Simulation summary

| compound | space group | functional | remark | result |
|---|---|---|---|---|
| Cs2Mg3NpF12 | No. 166 | r²SCAN+U | - | number of electrons in occupied 2p states per F atom 5.7; occupied F 2p band center relative to the valence band maximum -2.84 eV |
| Ca2MgRh4Ga3 | P-4m2 | r2SCAN meta-GGA | - | stiffness coefficient c11 148 GPa; stiffness coefficient c12 69.3 GPa; stiffness coefficient c13 91.7 GPa; stiffness coefficient c33 145 GPa; stiffness coefficient c44 27.9 GPa; stiffness coefficient c66 41.3 GPa |
| AsTe5 | No. 65 | r²SCAN+rVV10 | - | average atomic basin volume of arsenic from Bader analysis 22.1 Å3; average atomic basin volume of tellurium from Bader analysis 31.7 Å3 |
| Rb2PuSi3O9 | No. 176 | r²SCAN shifted to the HSE06 gap | - | lowest photon energy with direct absorption coefficient α_dir ≥ 1 μm⁻¹ 3.64 eV; calculated offset of the absorption onset above the band gap 0.12 eV; lowest photon energy with direct absorption coefficient α_dir ≥ 10 μm⁻¹ 5.72 eV; coefficient of direct absorption for 589 nm light 0.00 per μm; ideal solar cell efficiency η (thickness L = 0.5 μm, direct absorption) 0.4 % |
| Y4Co4Al | C2/m | r2SCAN meta-GGA | - | stiffness coefficient c44 25.6 GPa; stiffness coefficient c55 28.8 GPa; stiffness coefficient c66 33.1 GPa; stiffness coefficient c15 -1.5 GPa; stiffness coefficient c25 -2.9 GPa; stiffness coefficient c35 -4.5 GPa |
| Y6BiSe3S2 | No. 12 | r2SCAN meta-GGA | - | EFG tensor eigenvalue V_zz for Bi 4.43 ×10²¹ V/m²; Bi quadrupolar asymmetry parameter η_Q 0.04; size of the Bi NMR quadrupolar coupling C_Q 45.2 MHz; highest nuclear quadrupole resonance frequency of bismuth 7.54 MHz; EFG tensor eigenvalue V_zz for S -0.96 ×10²¹ V/m²; S quadrupolar asymmetry parameter η_Q 0.03 |
| Cs2Fe2O(PO4)2 | No. 2 | HSE06 hybrid DFT | - | largest sphere-integrated Fe moment magnitude 3.74 Bohr magnetons |
| Pd8BiTe2 | No. 8 | r2SCAN meta-GGA | - | number of electrons in occupied 5s states per Te atom 1.7; occupied Te 5s band center relative to the Fermi level -12.91 eV; number of electrons in occupied 5p states per Te atom 4.0; occupied Te 5p band center relative to the Fermi level -5.20 eV |
| Rb2K5Au3O2 | No. 139 | r2SCAN meta-GGA | - | splitting of the top two valence bands 0.00 eV |
| Sr2Au3 | No. 71 | r2SCAN meta-GGA | - | average atomic basin volume of strontium from Bader analysis 19.3 Å3; average atomic basin volume of gold from Bader analysis 30.7 Å3 |
| ordered Cs0.25Rb0.75H | No. 139 | r²SCAN+rVV10 | - | energy above the hull (EAH) 10 meV atom⁻¹; cohesive energy per atom 1.85 eV/atom; theoretical density 2.96 g/cc |
| C13H13BrO3S | No. 2 | r²SCAN+rVV10 | - | size of the Br NMR quadrupolar coupling C_Q 549 MHz; highest nuclear quadrupole resonance frequency of bromine 275 MHz |
| Sc6GeTe5 | No. 12 | r2SCAN meta-GGA | - | B_0 65 GPa |
| Y2CuGe2 | C2/m | r2SCAN meta-GGA | - | Y-4d N(E_F) per eV per Y atom 0.67; Cu-3d N(E_F) per eV per Cu atom 0.099; Ge-4s N(E_F) per eV per Ge atom 0.026; Ge-4p N(E_F) per eV per Ge atom 0.23 |
| Pr2Cu2O5 | No. 55 | HSE06 hybrid DFT | 4f levels left out | calculated minimum direct energy gap 3.34 eV |
| YCuO3 | Pbcm | r2SCAN meta-GGA | - | splitting of the top two valence bands 0.03 eV |